| Compound | Symmetry | Theory | Density of states within about 0.2 eV of the Fermi energy [states/eV per atom] | Average Fermi velocity [10⁵ m/s] |
|---|---|---|---|---|
| 1T-niobium diselenide | P-3m1 | LDA (VWN) | 0.613 | 4.514 |